First-principles data

Crystal & Space group & System & Theory & Remark & Result \\
\hline
the gas-phase dissociative electron attachment e⁻ + Hmmp → CH3OCHC(CH3)2OH⁻ + H & - & parent molecule: 1-methoxy-2-methyl-2-propanol & B2GP-PLYP-D3(BJ)//ωB97X-D3(BJ) & not checked against measurements & thermodynamic energy threshold E_thr at 0 K 3.72 eV \\
wurtzite AlN & P63mc & Ag on Al's site, charge -2, no free-carrier scattering, 1e20 defects/cm³ & PBEsol (partly with r2SCAN force constants) + T-matrix and Boltzmann transport & the same calculation in r2SCAN missed its lab check on dopants that give free carriers; from a small supercell, whose images affect the defect strongly & mean rate of pure mass-difference scattering of phonons by defects at 2 THz 1.7 ns⁻¹; mean rate of pure mass-difference scattering of phonons by defects at 3 THz 15 ns⁻¹; mean rate of pure mass-difference scattering of phonons by defects at 4 THz 130 ns⁻¹; mean rate of pure mass-difference scattering of phonons by defects at 6 THz 120 ns⁻¹; mean rate of pure mass-difference scattering of phonons by defects at 8 THz 65 ns⁻¹; mean rate of pure mass-difference scattering of phonons by defects at 12 THz 63 ns⁻¹ \\
IGZO & P2/m & substitutional N on the O site (N_O), ordered cations, at the O site with nearest neighbours 2 Ga + 2 Zn (d_avg = 2.03 Å), spin moment 1 μB in the 0 charge state and 0 μB in the -1 charge state & hybrid DFT (HSE06) & such values missed their lab check & emission FWHM at 0 K for hole capture in charge state -1 0.42 eV \\
gas-phase reaction ZnMeI → ZnI + Me & - & - & a collision-limit estimate on r2SCAN-D4//PBE0-D3(BJ) & not checked against measurements & log10 k_∞ (s⁻¹), upper bound, 200 °C -13.1; log10 k_∞ (s⁻¹), upper bound, 300 °C -7.7; log10 k_∞ (s⁻¹), upper bound, 400 °C -3.9 \\